{"compound": "RuIrSi4", "space_group": "R-3m", "system": "(11-20) surface, 7.6 Å film", "method": "optB88-vdW", "density of states within about 0.2 eV of the Fermi level [states/eV per atom]": 0.489}
{"compound": "beta-tin Si(001)", "space_group": "I41/amd, tetragonal", "system": "6.6 Å film", "method": "SCC-DFTB (tight binding)", "density of states within about 0.2 eV of the Fermi level [states/eV per atom]": 0.342}
{"compound": "hexagonal NbS2", "space_group": "P63/mmc, hexagonal", "system": "two-dimensional (2D) nanosheet, 3 layers", "method": "LDA", "density of states within about 0.2 eV of the Fermi level [states/eV per atom]": 0.830}
{"compound": "monoclinic Ni2Al5", "space_group": "C2/m, monoclinic", "method": "PBEsol", "density of states within about 0.2 eV of the Fermi level [states/eV per atom]": 0.356}
{"compound": "rhombohedral AlCu", "space_group": "R-3m, rhombohedral", "method": "WC", "density of states within about 0.2 eV of the Fermi level [states/eV per atom]": 0.327, "mean Fermi velocity [10⁵ m/s]": 9.261}
{"compound": "TaWSi4", "space_group": "Cmmm", "system": "(010) surface, 16.0 Å film", "method": "PBE", "density of states within about 0.2 eV of the Fermi level [states/eV per atom]": 0.356}
{"compound": "tetragonal PtNiAl2(100)", "space_group": "I4/mmm, tetragonal", "system": "6.2 Å film", "method": "PBEsol", "density of states within about 0.2 eV of the Fermi level [states/eV per atom]": 0.418}
{"compound": "orthorhombic NiRhCuAl(110)", "space_group": "Pmm2, orthorhombic", "system": "8.6 Å film", "method": "PBE", "density of states within about 0.2 eV of the Fermi level [states/eV per atom]": 0.870}
{"compound": "IrO2", "system": "slab model of the (100) surface, about 9 Å thick, with Se for the outermost O", "method": "r²SCAN+SOC", "density of states within about 0.2 eV of the Fermi level [states/eV per atom]": 0.591}
{"compound": "trigonal HfMoCN(11-20)", "space_group": "P3m1, trigonal", "system": "8.9 Å film", "method": "PBE", "density of states within about 0.2 eV of the Fermi level [states/eV per atom]": 0.583}
{"compound": "orthorhombic PdNiGe2(010)", "space_group": "Pmc21, orthorhombic", "system": "12.0 Å film", "method": "PBEsol", "density of states within about 0.2 eV of the Fermi level [states/eV per atom]": 0.483}
{"compound": "CaAlSi", "system": "slab model of the (11-20) surface, about 10 Å thick (on the ordered crystal's own axes)", "method": "MS2", "density of states within about 0.2 eV of the Fermi level [states/eV per atom]": 0.407}
{"compound": "rhombohedral SrCu4As2", "space_group": "R-3m, rhombohedral", "method": "PBE", "density of states within about 0.2 eV of the Fermi level [states/eV per atom]": 0.224}
{"compound": "Si2CGe", "space_group": "R3m", "system": "(11-20) surface, 8.4 Å film", "method": "LDA", "density of states within about 0.2 eV of the Fermi level [states/eV per atom]": 0.293}
{"compound": "orthorhombic TiCrH(110)", "space_group": "Amm2, orthorhombic", "system": "6.2 Å film", "method": "PBE", "remark": "doubtful", "density of states within about 0.2 eV of the Fermi level [states/eV per atom]": 0.893}
{"compound": "hexagonal TiSe(10-10)", "space_group": "P63/mmc, hexagonal", "system": "8.7 Å film", "method": "LDA", "density of states within about 0.2 eV of the Fermi level [states/eV per atom]": 1.213}
{"compound": "orthorhombic TaMoCo2(110)", "space_group": "Pmmm, orthorhombic", "system": "4.3 Å film", "method": "r2SCAN", "density of states within about 0.2 eV of the Fermi level [states/eV per atom]": 1.273}
{"compound": "cubic MgAl(001)", "space_group": "Fd-3m, cubic", "system": "4.2 Å film", "method": "AM05", "remark": "doubtful", "density of states within about 0.2 eV of the Fermi level [states/eV per atom]": 0.744}
{"compound": "L11 PtCu(11-20)", "system": "6.8 Å film", "method": "PBE", "remark": "doubtful: the k-mesh, or the interpolation on it, may be too coarse", "density of states within about 0.2 eV of the Fermi level [states/eV per atom]": 0.720}
{"compound": "tetragonal Hf2Ag", "space_group": "I4/mmm, tetragonal", "method": "PBEsol", "density of states within about 0.2 eV of the Fermi level [states/eV per atom]": 0.422, "mean Fermi velocity [10⁵ m/s]": 4.571}
{"compound": "CoNi3Si4", "system": "slab model of the (100) surface, about 8 Å thick (on the ordered crystal's own axes)", "method": "RPBE", "density of states within about 0.2 eV of the Fermi level [states/eV per atom]": 0.488}
{"compound": "β-Sn(110)", "space_group": "I41/amd, tetragonal", "system": "8.2 Å film", "method": "PBE", "density of states within about 0.2 eV of the Fermi level [states/eV per atom]": 0.640}
{"compound": "hexagonal Ba2AgAuBi2(11-20)", "space_group": "P-6m2, hexagonal", "system": "7.5 Å film", "method": "PBEsol", "remark": "doubtful", "density of states within about 0.2 eV of the Fermi level [states/eV per atom]": 0.163}
{"compound": "NiAs-type IrSn(10-10)", "system": "13.8 Å film", "method": "r2SCAN", "density of states within about 0.2 eV of the Fermi level [states/eV per atom]": 0.423}